We ran PBEsol, with HSE06's band energies on InGaTe3 [Cc] and found that its p-type Seebeck coefficient magnitude predicted by that model for 10¹⁸ carriers/cm³ is 370 μV K⁻¹, its hole density-of-states effective mass (HSE06 bands) is 0.41 m_e, its n-type weighted mobility μn(md*/m0)^(3/2) is 99 cm² V⁻¹ s⁻¹, its p-type weighted mobility μp(md*/m0)^(3/2) is 42 cm² V⁻¹ s⁻¹ and its ambipolar carrier mobility is 173.7 cm² V⁻¹ s⁻¹.
When AgAl₃As₂Te₂ [No. 115] is calculated with PBEsol, with HSE06's band energies, the p-type Seebeck coefficient magnitude predicted by that model for 10¹⁸ carriers/cm³ is 530 μV K⁻¹ and the hole density-of-states effective mass (HSE06 bands) is 1.22 m_e.